PBEsol gives KGaH2 (space group Cmcm) an E_form of -0.24 eV/atom. MACE-MPA-0 (machine-learned potential) gives BaAl2S4 (space group I422) an E_form of -1.49 eV/atom. HSE06 predicts that Sc6CuAuAl4 (space group I4/mmm) has an E_form of -0.53 eV/atom. r2SCAN+rVV10+SOC gives BaRh2Sb (space group R-3m) an E_form of -0.60 eV/atom. r2SCAN gives Sr2Bi2NiTe2O12 (space group R-3) an E_form of -1.76 eV/atom. PBEsol predicts that Zr6IrBi2 (space group P-62m) has an E_form of -0.54 eV/atom. LDA gives BaMg6Al2 (space group P4/mmm) an E_form of -0.09 eV/atom. r2SCAN gives CrRu3 (space group Pmmn) an E_form of 0.09 eV/atom. PBEsol predicts that SrCaLa2Ag2Te6 (space group Pm) has an E_form of -1.24 eV/atom. PBEsol gives HfSn2SiO8 (space group Immm) an E_form of -2.40 eV/atom. HSE06 gives Nb8CN4 (space group P4/mmm) an E_form of -0.91 eV/atom. PBEsol gives Ca4HfPtO8 (space group P2/m) an E_form of -2.69 eV/atom.